First-principles data

TaBa2O5 [No. 2] was studied in DFT (r2SCAN), where its calculated smallest direct band-gap energy Eg,dir equals 2.76 eV.